| Crystal | System | Functional | Remark | Result |
|---|---|---|---|---|
| surface-hydroxylated (-111)-oriented monoclinic HfO2 carrying 2.3 terminally bound and 2.3 bridged OH per nm² | reaction O-H* + HfCl4 → O-HfCl3* + HCl at a full inhibitor layer of (dimethylamino)trimethylsilane (bound by SiMe3(NMe2) + H* → SiC3H9* + C2H7N; 3.1 per nm²), less one molecule per cell,, in-plane cell area 1.31 nm² | HSE06-D3(BJ)//r2SCAN+rVV10 | not checked against measurements; the reference layer relaxed to a lower form | reaction energy from the separated reactants to the separated products -1.78 eV |
| pristine TiN(100) | reaction NiCp2 → Ni(C5H5)* + C5H5* (NiCp2 = bis(cyclopentadienyl)nickel), in-plane cell area 1.16 nm² | r2SCAN+rVV10 | not checked against measurements | ΔE, separated reactants → adsorbed products -3.02 eV |